compound; symmetry; system; functional; result
K5LiSbAs; R3m; -; HSE06; electron band mass 0.16 m_e
Ta2VC2; #166; (11-20) facet, 6.1 Å thick film; r2SCAN+SOC; work function 3.62 eV